Calculations on 9R-BaMnO3 (R-3m) with r2SCAN+U yield a bulk elastic modulus of 118 GPa. With r²SCAN, we obtain for neodymium cobalt germanide (NdCoGe3) (I4mm) a bulk elastic modulus of 106 GPa. With r²SCAN, we obtain for P2Pt3S8 (P-3m1) a bulk elastic modulus of 12 GPa. Calculations on intermetallic TaMnIr2 (Fm-3m) with r²SCAN yield a bulk elastic modulus of 245 GPa. With r2SCAN+U, we obtain for CrO6SbTh (P-31c) a bulk elastic modulus of 182 GPa. Calculations on tantalum niobium carbide (TaNb4C5) (R-3m) with r²SCAN yield a bulk elastic modulus of 315 GPa. Calculations on scandium copper silicide (Sc2CuSi3) (Fmmm) with r²SCAN yield a bulk elastic modulus of 112 GPa. With r2SCAN+rVV10, we obtain for thallium bismuth telluride (Tl3BiTe) (P21/m) a bulk elastic modulus of 24 GPa. With r²SCAN, we obtain for copper indium oxide (Cu2InO4) (I41/a) a bulk elastic modulus of 175 GPa. Calculations on cerium aluminum nitride (Ce3AlN) (Pm-3m) with PBEsol yield a bulk elastic modulus of 79 GPa. Calculations on BaF2MnO4P (P21/c) with r2SCAN+U yield a bulk elastic modulus of 76 GPa. With r²SCAN, we obtain for As2TeSe2 (C2/m) a bulk elastic modulus of 18 GPa. With r²SCAN, we obtain for manganese indium aluminum selenide (MnInAlSe4) (I-4) a bulk elastic modulus of 34 GPa. Calculations on CaIO6Y (P-31c) with r²SCAN yield a bulk elastic modulus of 92 GPa. With r²SCAN, we obtain for scandium titanium tin oxide (Sc4Ti3SnO14) (R-3m) a bulk elastic modulus of 203 GPa. With r²SCAN, we obtain for niobium vanadium silicide (NbVSi4) (P2) a bulk elastic modulus of 184 GPa. Calculations on intermetallic Y2Zn16In (R3m) with r²SCAN yield a bulk elastic modulus of 93 GPa. Calculations on Cu2GeS2Se (Imm2) with r2SCAN+rVV10 yield a bulk elastic modulus of 80 GPa. With r2SCAN+rVV10, we obtain for La2I2Br (R-3m) a bulk elastic modulus of 23 GPa. With r²SCAN, we obtain for intermetallic Sc2TiPt3 (P4/mmm) a bulk elastic modulus of 156 GPa. With r²SCAN, we obtain for F18InSb3 (P-3c1) a bulk elastic modulus of 14 GPa. Calculations on strontium bismuth bromide (Sr3BiBr3) (I4132) with r2SCAN+rVV10 yield a bulk elastic modulus of 19 GPa. With r²SCAN, we obtain for Ga2V3O8 (Cmce) a bulk elastic modulus of 174 GPa. Calculations on Cu3Sn4 (C2/m) with r2SCAN+rVV10 yield a bulk elastic modulus of 85 GPa.